r²SCAN with half a core hole gives an O atom (of a hydroxyl; neighbours In at 2.06 Å (which has 5 O), In at 2.10 Å (6 O); H at 0.988 Å; 0.99 Å from the defect) at interstitial H (charge +1; as a hydroxyl; nearest metals In at 2.6 Å, In at 2.6 Å, Ga at 2.8 Å, Zn at 3.1 Å and In at 3.1 Å) in underdense amorphous InGaZnO4 of density 5.53 g/cm³ (remark: such values missed their lab check; a learned potential made the glass; includes a lasting rearrangement of the glass) an O K-edge absorption onset shift relative to the same atom without the defect of 1.41 eV and an O K-edge NEXAFS centroid shift referenced to the same atom without the defect of 1.64 eV.